Calculated properties

When RbTmS2 [R-3m] (T/K = 600) is calculated with r2SCAN+rVV10, the 50% quantile of the κ_L-weighted phonon frequency distribution for a 100 nm grain size is 62 cm⁻¹ and the 90% quantile of the κ_L-weighted phonon frequency distribution for a 100 nm grain size is 116 cm⁻¹.
We ran r2SCAN+rVV10 on BaSrMgAs2 [Cmc21] (T/K = 600) and found that its 50% quantile of the κ_L-weighted phonon frequency distribution for a 100 nm grain size is 44 cm⁻¹ and its 90% quantile of the κ_L-weighted phonon frequency distribution for a 100 nm grain size is 107 cm⁻¹.